* ordered Ga₀.₅Al₀.₅N [Pm], carbon substitutional on nitrogen (C_N) (site 6 of 6), 1 in every 12 substituted: revPBE+D3(BJ) calculated widest gap near the Fermi level 1.365 eV, calculated gap between filled and empty levels 0.000 eV
* ordered WS₀.₅Se₁.₅ [P1̄], neutral selenium vacancy (V_Se) (site 3 of 3), supercell of 24 atoms: DFT-LDA calculated widest gap near the Fermi level 0.363 eV, calculated gap between filled and empty levels 0.363 eV